Simulation summary

Si(001)-2×1 with all other surface sites capped by H, band of the bend of GeH bonded to Cl and two Si (the lower in wavenumber of 2 such; one mode per cell) at the reacting site before the step Cl* + H* → HCl(g) (with one atom from each of two neighbouring top atoms that aren't dimerised (GeH-Cl and GeH-H); each site atom also has an outer H), computational cell 2.4 nm² in area
functional: DFT (PBEsol)
harm. freq.: 566 cm⁻¹